Calculations on triclinic GeHfO8Si2 (No. 2) with PBE0 (remark: doubtful: it includes the strain energy of another functional's geometry) yield a mixing energy relative to Hf3GeO8 and Si3GeO8 in the C2/m structure of 84.78 meV atom⁻¹.